DFT results

With r²SCAN, we obtain for ordered Al₀.₇₅In₀.₂₅O (Amm2, No. 38) (remark: doubtful: the cell and its end members may not have kept one structure) a mixing enthalpy with respect to I4/mmm InO and I4/mmm AlO of -20.70 meV per atom.